In6MoO12 in R-3, rhombohedral
functional: r2SCAN
modulus of rigidity: 80 GPa
Young's modulus: 209 GPa

Sr2HgSn in Fm-3m, cubic, temperature: 600, bands: hse06, carriers: holes, doping: 19
functional: AMSET without the carriers' screening of phonons (r2SCAN's bands fitted to HSE06's, without spin-orbit coupling)
hole POP scattering rate at 600 K (undoped crystal): 21.1 per ps
AMSET-predicted Seebeck coefficient α at n_h = 10¹⁹ cm⁻³ and T = 600 K: 410 uV/K

KZnGa3P4 in R3m, temperature: 300
functional: Boltzmann equation in PET-MAD, on a structure that the potential relaxed and DFT didn't
isotropic average of the lattice thermal conductivity κ_l at 300 K from MLP-based BTE calculations: 8.02 W/m-K
lattice thermal conductivity (LTC) along the highest-LTC direction, MLFF-based BTE, 300 K: 11.18 W/m-K
κ_L along the lowest-κ direction at 300 K (MLIP, BTE): 1.71 W/m-K
κ_ph anisotropy ratio (max/min, 300 K, MLFF + BTE): 6.56
average isotopically pure lattice thermal conductivity at 300 K (BTE, machine-learning potential): 8.30 W/m-K
mean relative phonon linewidth at 300 K (BTE, machine-learning potential): 1.10 %

TiRuTe in F-43m, cubic
functional: r2SCAN
incompressibility: 158 GPa

Y3CuO6 in P-1, triclinic, temperature: 600
functional: Boltzmann equation in the hybrid HSE06
HSE06-BTE ⟨κ_l⟩ at 600 K: 3.46 W/m-K
HSE06-BTE phonon thermal conductivity at 600 K, minimised over all directions: 3.02 W/m-K
lattice thermal conductivity anisotropy ratio κ_max/κ_min at 600 K (BTE, HSE06): 1.29
phonon ⟨Γ/ω⟩ at 600 K (HSE06, BTE): 6.77 %
coherence fraction κ_C/κ_L at 600 K (HSE06, BTE): 18.61 %

CoRuB2 in Pmn21, orthorhombic
functional: r2SCAN
remark: the magnetic order is undecided
net magnetic moment μ: 0.00 Bohr magnetons per atom

PtCu6Au in Fm-3m, cubic
functional: r2SCAN
net magnetic moment μ: 0.00 Bohr magnetons per atom

CuPt-ordered InGaP2 in R3m
functional: r2SCAN
ρ_calc: 4.45 g cm⁻³
energy above the convex hull of competing phases: 42 meV/atom
E_coh: 3.41 eV atom⁻¹

brannerite-type CdV2O6 in C2/m
functional: r2SCANh
calculated minimum direct band gap: 3.55 eV
ρ_calc: 4.82 g cm⁻³
energy above the convex hull of competing phases: 5 meV/atom
experimental value: density 4280 kg/m³

(107) Re4Al3 surface in I4/mmm, tetragonal
functional: r2SCAN
γ_surf: 1.99 J/m^2

double perovskite strontium copper tellurate, temperature: 300
functional: Boltzmann equation in r2SCAN+U
mean relative phonon linewidth at 300 K (r2SCAN+U): 4.0 %
wave-like tunneling fraction of the lattice thermal conductivity at 300 K from the Boltzmann transport equation with r2SCAN+U: 12.70 %

Ti2SeS3 in P-3m1, trigonal
functional: r2SCAN+rVV10
cell volume per atom: 20.0 A^3/atom

CuAsTe2 in Pnma, orthorhombic
functional: HSE06+D3
cell volume per atom: 25.1 A^3/atom

Lu5Zr2TiN8 in C2/m, wavelength: 555, thickness: 200
functional: PBEsol, from the optical spectrum
plasma frequency of the conduction electrons: 5.41 eV

BiSc2O2 in I4/mmm, tetragonal
functional: r2SCAN
calculated band gap E_g: 0.00 eV

InAl(BO3)2 in R-3, rhombohedral
functional: r2SCAN
incompressibility: 199 GPa

MgAl2Ti3O10 in Cm, monoclinic
functional: r2SCAN, of the electrons alone, at long wavelengths
refractive index anisotropy (Δn): 0.121
refr. index: 2.066

AlSeBr in P63mc, hexagonal
functional: r2SCAN+rVV10
modulus of rigidity: 15 GPa
Young's modulus: 37 GPa

Cu2Be13Te14 in P2221, orthorhombic
functional: r2SCAN+rVV10
incompressibility: 63 GPa

(OF2)(CF4) in P21
functional: HSE06+D3
heat of formation: -1.24 eV atom⁻¹

Sr2AuO3 in Cmcm, orthorhombic
functional: r2SCAN+rVV10
net magnetic moment μ: 0.00 Bohr magnetons per atom

Mg3VO4 in Pm-3m, cubic, temperature: 300
functional: Boltzmann equation in PET-OMat, on a structure that the potential relaxed and DFT didn't
remark: without scattering by spins
κ_L along b at 300 K (BTE, MLIP): 26.93 W/m-K
phonon thermal conductivity along the c axis at 300 K from the BTE with an ML potential: 26.93 W/m-K

rubidium phosphate in Pnma, orthorhombic
functional: r2SCAN, of the electrons alone, at long wavelengths
refractive index anisotropy (Δn): 0.005
refr. index: 1.556

LiAg4 in I4/mmm, tetragonal
functional: r2SCAN
incompressibility: 67 GPa